Simulation summary

formula; symmetry; method; remark; formation energy [eV/atom]
intermetallic YbPd2Pt; P4/mmm, No. 123; SevenNet-0 (machine-learned potential); -; -0.75
BaAu2SnSeO3; P1, No. 1; r²SCAN; doubtful: it includes the strain energy of another functional's geometry; -1.19
intermetallic Sr5Ag; P4/mmm, No. 123; HSE; -; -0.06
magnesium nickel silicide (MgNi2Si2); Cmcm, No. 63; GGA-PBEsol; -; -0.47